First-principles data

low quartz (SiO<sub>2</sub>), Hg<sub>Si</sub>, charge -1, spin 1/2, about C2 symmetry, nucleus: O with 2 Si at 1.62 to 1.63 Å, 4.41 Å from the atom with the most spin, mean of 2 alike / r2SCAN on HSE06 geometries / ¹⁷O quadrupole coupling constant: -4.71 MHz / spin density integrated over the atom's Voronoi cell: 0.015 electrons
SiH<sub>2</sub>I on the Si-terminated IrSi(011) surface (axes b < a < c) with a precoverage of 19.1 Ir per nm², 1.57 nm² surface supercell / rev-vdW-DF2 (remark: this method missed its lab check on clean surfaces; the surface itself rearranges; an adsorbed state may be short-lived) / formation energy w.r.t. SiH<sub>4</sub>(g) + HI(g) + H<sub>2</sub>(g): -2.87 eV
H_i near the o-HfO<sub>2</sub>(100)/a-SiO<sub>2</sub> interface, 6.1 Å into the orthorhombic HfO2 from interface 2, bonded to 1 O at charge +1, bonded to 2 Hf at charge -1, Fermi level at the VBM of orthorhombic HfO2, against H2 molecules / r2SCAN (remark: one site in one model; its depth differs with its charge; not checked against measurements) / defect formation energy in charge state +1: -1.96 eV
a-GaZnO (Ga:Zn = 5:1), Ga atom (neighbours O at 1.84, 1.89, 1.92, 2.06 and 2.09 Å; nearest metal Ga at 2.88 Å; 2.98 Å from the defect) at an O vacancy (charge +1; the missing O was bonded to 4 Ga; nearest metals Ga at 1.8 Å, Ga at 2.0 Å, Ga at 2.2 Å, Ga at 2.4 Å and Ga at 3.0 Å) / LAK on r2SCAN geometries (remark: a learned potential made the glass; this form is never the stable one in HSE06) / local s spin magnetization inside the PAW sphere: 0.006 electrons / p-electron spin moment of the atom within its PAW sphere: 0.005 electrons / d spin density integrated over the atom's PAW sphere: 0.001 electrons
β-Si<sub>3</sub>N<sub>4</sub>, (Al<sub>Si</sub> + C<sub>Si</sub>) complex, net magnetization 1 μB (q = 0), 0 μB (q = -1), metastable geometry for q = -1 / DD-r2SCAN (remark: such values missed their lab check) / vertical optical emission energy, conduction band to defect, charge 0 before capture: 3.63 eV / vertical photoionization energy for electron emission from charge state -1: 5.59 eV / vertical emission energy for recombination of a valence band hole with the defect in charge state -1: 1.36 eV / vertical photoionisation energy for hole release from charge state 0: 3.33 eV
4H-SiC, Na<sub>C</sub>, 4H, h-site C, charge +2, 1 unpaired electron, Na relaxed away from the site like an interstitial beside a vacancy, defect density 1e20 cm⁻³, without free-carrier scattering, at 300 K in the relaxation-time approximation / r2SCAN + T-matrix and Boltzmann transport (remark: this method missed its lab check on dopants that give free carriers; the defect's scattering is probably a little low; leaves out scattering by the defect's spin or reorientation; may not be converged in the phonon mesh) / frequency at which the cumulative κ<sub>L</sub> reaches 50% of its total: 2.4 THz / MFP at the 50% point of the phonon thermal conductivity accumulation function: 1200 nm
V<sub>2</sub>AlC in P6<sub>3</sub>/mmc, Cr<sub>i</sub> / PBEsol on r2SCAN geometries (remark: not checked against measurements) / solution energy of Cr relative to bulk Cr: 4.06 eV
HfZrO<sub>4</sub> in Pc, (F<sub>O</sub> + N<sub>O</sub>) complex, polar orthorhombic phase, Hf and Zr in alternate (001) planes, charge -1, spin 1/2, on the O site with 1 Hf and 2 Zr at a mean 2.11 Å and the O site with 2 Hf and 2 Zr at a mean 2.19 Å, about C1 symmetry, nucleus: Zr with 6 O at 2.11 to 2.41 Å and 1 F at 2.17 Å, with the most spin / HSE06 (remark: hardly checked against measurements for such a metal; much of the isotropic part may be the PAW potential's error; the isotropic part is numerically unsure by about 3 MHz; the orbital term is left out, and may be large; the isotropic part lacks core polarization) / A(⁹¹Zr) principal value (smallest in magnitude): 55.3 MHz / intermediate-magnitude principal value of the ⁹¹Zr hyperfine tensor: 83.3 MHz / ⁹¹Zr hyperfine interaction tensor eigenvalue of greatest magnitude: 105 MHz
amorphous In-Zn oxide (In:Zn = 1:3), O atom (bonded to 2 In and 2 Zn; 3.88 Å from the defect) at an O vacancy (charge +2; the missing O was bonded to 1 In and 3 Zn; nearest metals Zn at 2.1 Å, Zn at 2.1 Å, In at 2.5 Å, Zn at 2.8 Å and In at 3.3 Å) / r2SCAN (remark: not checked against measurements; a learned potential made the glass; without the cell's charged background, about 0.2 eV higher per unit of positive charge; with the core hole its sign may differ) / initial-state oxygen 1s core-electron binding energy minus its mean value in the film without defects: 0.00 eV / initial-state oxygen 1s core-electron binding energy minus that of the same atom without the defect: -0.10 eV
gas-phase oxidative addition of HBr to W(CO)<sub>5</sub> to form WHBr(CO)<sub>5</sub> / PW6B95-D3(BJ)//ωB97X-D3(BJ) (remark: the same calculation in ωB97M-V missed its lab check on transition metals' reaction enthalpies; the path may end in a higher isomer of the product) / Δ<sub>r</sub>H(298 K): -112.8 kJ/mol
monoclinic ZrO<sub>2</sub> in P2<sub>1</sub>/c, (Cl<sub>O</sub> + H<sub>i</sub>) complex, charge -1, spin 1/2, on the O site with 3 Zr at a mean 2.09 Å, about C1 symmetry, nucleus: Zr with 6 O at 2.12 to 2.30 Å and 1 Cl at 2.47 Å, with the most spin / r2SCAN on HSE06 geometries (remark: hardly checked against measurements for such a metal; much of the isotropic part may be the PAW potential's error; the isotropic part is numerically unsure by about 3 MHz; the orbital term is left out, and may be large; the isotropic part lacks core polarization; in a test radical the isotropic part was over 25% off the all-electron value) / ⁹¹Zr Fermi contact term A<sub>iso</sub>: 62.2 MHz
amorphous InGaZnO4 with 6.9 OH per nm², band of the O-H stretch of OH bonded to Ga and In (one mode per cell) at the reacting site before the step O-HfCl3* + H2O → O-HfCl2(OH)* + HCl (earlier: HfCl4 binds at O-H and loses Cl as HCl), 1.2 nm² cell / rev-vdW-DF2 (remark: such values missed their lab check in r2SCAN+rVV10; one small patch, and a learned potential made the glass; other bonds also changed, which the equation doesn't show) / wave number (harmonic): 3629 cm-1
a-HfO<sub>2</sub> surface, OH coverage 6.7 nm⁻², etch step *Hf + *OH + HF(g) + HF(g) → *Hf-F + HF(g) + H2O(g) (HF turning OH into H2O, with a second HF as the proton's relay), surface unit cell of 1.19 nm² / r2SCAN+rVV10 (remark: one patch of a glass that a learned potential made) / equilibrium length of the newly formed Hf-F bond in the optimized product structure: 1.97 angstrom
GaAs, (N<sub>As</sub> + Se<sub>As</sub>) complex, charge 0, spin 1/2, about Cs symmetry, nucleus: Ga with 1 N at 2.07 Å and 3 As at 2.49 to 2.50 Å, 3.29 Å from the atom with the most spin / r2SCAN on HSE06 geometries (remark: this charge is never the stable one; the cell is far too small for this state; rough, as it's sensitive to the k-mesh; the isotropic part lacks core polarization; in a test radical the isotropic part was over 25% off the all-electron value) / gallium-69 contact hyperfine constant: 132 MHz / dipolar hyperfine coupling T(⁶⁹Ga) (A∥ = A<sub>iso</sub> + 2T): 4.45 MHz
isolated Mn adatom at a close-packed step edge of Ta(110) / transition-state theory on PBEsol (remark: the same calculation in r2SCAN+rVV10 missed its lab check on barriers; functionals disagree on its spin; the prefactor is assumed, and may be tenfold off) / exchange rate per path for step descent at 25 °C: 87000 s⁻¹ / exchange rate per path for step descent at 100 °C: 2.7e+06 s⁻¹ / exchange rate per path for step descent at 250 °C: 1.4e+08 s⁻¹ / exchange rate per path for step descent at 400 °C: 1.2e+09 s⁻¹
ordered ZnSe0.25S0.75 in P-43m, boron substitutional on zinc, alloy with ordered site occupancies / r2SCAN / B–S nearest-neighbour bond length for charge -1: 1.91 angstrom / B off-site displacement, q = -1: 1.16 angstrom
hexagonal AlN (P63mc) with Pb substituting for 2.78% of the Al atoms (1.3×10²¹ cm⁻³), neutral dopants arranged periodically, fixed undoped r2SCAN cell, without spin-orbit interaction / TASK on r2SCAN geometries (remark: not checked against measurements) / magnetic moment per dopant atom: 1 μ_B / local spin moment m_Pb: 0.25 μ_B / magnetic moment on the neighbours of Pb: 0.61 μ_B
the aqueous cleavage of the Si-Si bond of Si(OH)3-SiH2SiH3 (a cluster model of silicon) by OH⁻, 3 further explicit waters, etchant at 1 mol/L, associative path / ωB97M-V/C-PCM//B3LYP-D4 (remark: this method missed its lab check; the change with temperature is unreliable) / log10 of the per-bond transition state theory rate in s⁻¹ at 80 °C in 1 M etchant: 5.9
polar orthorhombic (Pca21) HfO2 with Mg on 3.12% of the cation sites and Ta on 6.25% of the cation sites, stress-free, one quasi-random Hf29Ta2MgO64 cell, single domain, axis 1 the long one and 3 along the polarization as counted from fluorite / HSE06 (remark: not checked against measurements) / elastic modulus C44: 97 GPa / elastic modulus C55: 87 GPa / elastic modulus C66: 130 GPa
gas-phase dissociative ionization e⁻ + Co(CO)(NO)(py) → Co(NO)(py)⁺ (rearranged) + CO + 2 e⁻, py: pyridine / B2GP-PLYP-D3(BJ)//ωB97X-D3(BJ) (remark: not checked against measurements; a ground state's spin is unsure) / E<sub>th</sub> (thermochemical, 0 K): 7.10 eV
MoSi2(110) surface step SiHCH3(a) → SiCH3(a) + H(a) (tetragonal phase, Mo/Si-terminated) / RPBE//rev-vdW-DF2 (remark: no saddle was found on the path; the top lies below the separated reactants or products) / peak energy of the proposed reaction pathway with respect to the adsorbed reactant: 0.06 eV
amorphous Ga-Zn oxide (Ga:Zn = 1:5), O atom (bonded to 1 Ga and 3 Zn; 2.80 Å from the defect) at an O vacancy holding one H (charge +1; as H on metal; the missing O was bonded to 1 Ga and 3 Zn; nearest metals Ga at 1.7 Å, Zn at 2.0 Å, Zn at 2.3 Å, Zn at 2.4 Å and Zn at 3.4 Å) / r2SCAN (remark: such values missed their lab check; a learned potential made the glass) / ¹⁷O QCC (C_Q): 1.87 MHz / asymmetry parameter η of the electric field gradient tensor: 0.65
polar orthorhombic (Pca21) ZrO2 with Er on 6.25% of the cation sites and compensating vacancies on 1.56% of the O sites, (001) film at 0% biaxial strain, one quasi-random Zr30Er2O63 cell, uniform polarization reversal with oxygen crossing the cation planes, through Pbcm / PBEsol (remark: not checked against measurements) / transition-state energy for polarization switching, relative to the initial polar state: 139.7 meV per formula unit / energy of the switched state relative to the initial state, with the dopant sites unchanged: 2.2 meV per formula unit / spontaneous polarisation along c, taken as half the switched charge: 66.4 μC/cm²
P-3m1 hexagonal La<sub>2</sub>O<sub>3</sub> (0001) film, free-standing, 4 cation layers, 2×2, 1 × (3 O → 2 N) exchanges per face per 53 Å² cell, cell for indices 3.9 × 3.9 × 6.1 Å / r2SCAN+rVV10 (remark: not checked against measurements) / mean interplanar spacing of cation planes 1 and 2 over both film surfaces, indexed from each surface inwards: 2.984 angstrom / mean interplanar spacing of cation planes 2 and 3 over both film surfaces, indexed from each surface inwards: 3.121 angstrom